Simulation summary

InN (R3m) by r²SCAN50 => computed band-gap energy 2.93 eV; vs observed: InN (P63mc): band gap = 0.7 eV (approximate)
cubic Sb₂Ga₂PAs₃ (F4̄3m) by AM05 => computed band-gap energy 0.00 eV
cubic CrCsO₂ (Fd3̄m) by PBEsol => V/N 19.0 Å³ per atom
Cu4SiGeTe6 (Cm), -2.4% biaxial strain in the (100) plane by HSE06 => density of states within about 0.4 eV of the Fermi energy 0.099 states/eV per atom, strain energy 11.10 meV/atom, mean in-plane normal stress in the tension-positive convention -2.837 GPa
rhombohedral FeSc₃S₆ (R3̄), ↑↓↑↓ spin stacking of (0001) planes by PBEsol => unit cell dimension a 10.20 Å, lattice parameter c 12.63 Å, ρ 3.356 g/cm^3, mean nearest-neighbour distance 2.354 Å
tetragonal Sn₂InCo₄Sb (I4/mmm), same cell size and shape as Ag₄InSn₂Sb by PBEsol => density of states within about 0.2 eV of the Fermi energy 2.244 states/eV per atom, electron spin polarization in an energy window around E_F -73.90 %, largest on-site spin moment 1.395 μB
trigonal Zn₂Sn₄Se₅Te (P3m1) by PET-OMat-S (machine-learned potential) => V/N 33.8 Å³ per atom
tetragonal AlLiSiS₄ (I4̄) by PBEsol+D3(BJ) (remark: doubtful) => hole effective mass (harmonic mean over directions) 1.551 mₑ
tetragonal Ga₂CuAuLa (P4/nmm), under biaxial strain of -0.5% in the (001) plane by OFR2 => density of states within about 0.2 eV of the Fermi energy 0.568 states/eV per atom
trigonal Ru₂SrS₆ (P3̄1m) by PBEsol+DMFT => largest long-lived d-shell local moment in the paramagnetic state 0.000 μB, highest instantaneous on-site magnetic moment of the d electrons 1.331 μB
monoclinic BiMnCa₂O₆ (C2/m), -0.8% [010] uniaxial strain by HSE06 => computed band-gap energy 0.00 eV
Ti7Te (Fm-3m) by PBEsol+DMFT => largest long-lived d-shell local moment in the paramagnetic state 0.346 μB, highest instantaneous on-site magnetic moment of the d electrons 1.700 μB, quasiparticle mass enhancement 1/Z 1.247
MnIr2Al3 (P4/mmm) by rMS-RPBEl (remark: doubtful: it includes the strain energy of another functional's geometry) => ΔH_f -0.74 eV atom⁻¹
trigonal Pt₃Ta₂S₆Se₄ (P3m1) by LDA => computed band-gap energy 0.00 eV
trigonal InNiTlF₆ (P312) by r2SCAN => magnetic moment per atom 0.22 μ_B/atom
UBi2O6 (P-3m1), +3% biaxial strain in the (0001) plane by r2SCAN => hole effective mass (harmonic mean over directions) 1.785 mₑ, strain energy 18.36 meV/atom, mean in-plane normal stress in the tension-positive convention 6.791 GPa
Sr4Hf3RuO12 (P4/mmm) by PBEsol (remark: doubtful) => ΔH_f -3.07 eV atom⁻¹
cubic Cu₂LuMg (Fm3̄m) by PBEsol => softest optical mode frequency at q = 0 (negative if unstable) 94.94 cm^-1
Zr2TaMn3 (P4/mmm), +1.6% uniaxial strain along [001], other dimensions held by SevenNet-l3i5 (machine-learned potential) => strain energy 2.382 meV/atom, applied uniaxial stress (σ > 0 for tension) 2.873 GPa
MnTe5F (P-1) by r²SCAN+rVV10 (remark: doubtful: it includes the strain energy of another functional's geometry) => ΔH_f -0.57 eV atom⁻¹
tetragonal Al₄CoMn₃ (P4/mmm) by LDA => magnetic moment per atom 0.85 μ_B/atom
monoclinic Zr₅HfC₃N₃ (Cm) by r2SCAN => ΔH_f -1.41 eV atom⁻¹
tetragonal CdPb₄S₃Se₂ (I4/mmm) by r2SCAN => V/N 27.0 Å³ per atom
cubic Zr₂La₂Se₇ (Fd3̄m) by HSE06 => computed smallest direct gap 1.701 eV
BaSrPt2Ge6 (Amm2) by PET-OMAD-S (machine-learned potential) => V/N 20.7 Å³ per atom
tetragonal InAlGa₂Cu₄Pd₄Sc₄ (I4̄2m) by r2SCAN => ΔH_f -0.64 eV atom⁻¹
Ta3Pd2PtIn3 (P-62m) by PBEsol => density of states within about 0.2 eV of the Fermi energy 0.681 states/eV per atom, Hill shear modulus 49.71 GPa, VRH Young's modulus 136.4 GPa, C11 255.7 GPa, C12 161.3 GPa, C13 148.3 GPa
hexagonal Fe₆HfGe₆ (P6/mmm), under biaxial strain of -2.4% in the (101̄0) plane by AM05 => magnetic moment per atom 0.49 μ_B/atom
LaAuGa6 (P4/mmm), -1.5% biaxial strain in the (001) plane by r2SCAN => V/N 19.3 Å³ per atom
ZrMo3Se2Te6 (P3m1) by BEEF-vdW => ΔH_f -0.44 eV atom⁻¹
hexagonal PdZr₆Se₂ (P6̄2m), at a pressure of 15 GPa by PBEsol => V/N 17.7 Å³ per atom
triclinic In₃Sc₃Sb₂S₄ (P1̄) by TM => computed band-gap energy 0.00 eV